DFT results

| formula | symmetry | case | functional | remark | isotropic ¹¹⁵In hyperfine coupling a [MHz] | axial ¹¹⁵In hyperfine coupling b (A∥ = a + 2b) [MHz] |
|---|---|---|---|---|---|---|
| bixbyite In<sub>2</sub>O<sub>3</sub> | Ia-3, No. 206 | gallium on the indium site next to gallium on the indium site, charge +1, spin 1/2, on the In site with 6 O at a mean 2.18 Å and the In site with 6 O at a mean 2.19 Å, about C1 symmetry, nucleus: In with 6 O at 2.13 to 2.21 Å, 2.19 Å from the atom with the most spin | DD-PBE0 on HSE06 geometries | the isotropic part lacks core polarization | -113 | -3.12 |
| ZB InP | - | carbon on the phosphorus site next to carbon on the phosphorus site, charge +1, spin 1/2, about Cs symmetry, nucleus: In with 3 P at 2.56 to 2.63 Å and 1 In at 3.08 Å, 4.02 Å from the atom with the most spin | HSE06 | this charge is never the stable one; the isotropic part lacks core polarization | 460 | 26.1 |